Simulation summary

* beta-dimagnesium silicate, +3.6% equibiaxial strain in (001), other strain components zero: r²SCAN+rVV10 theoretical energy gap 5.0 eV; vs experiment: unstrained Mg2SiO4 (forsterite, Pnma): band gap 8.8 eV
* Ta2WCo5Ni4 in Pmm2: SevenNet-l3i5 (machine-learned potential) average volume per atom 12 A^3/atom